First-principles data

Formula	System	Theory	Remark	Fractional surface coverage by the molecules' van der Waals spheres	Widest opening diameter [Å]	Mean molecular height above the surface, measured to the topmost atom [Å]
amorphous HfO2 with 6.7 OH per nm²	inhibitor layer of p-toluidine (bound by toluidine + OH* → C7H8N* + H2O), 1.19 nm² cell, 0.8 molecules per nm²	r2SCAN+rVV10	one patch of a glass that a learned potential made	0.32	7.4	3.6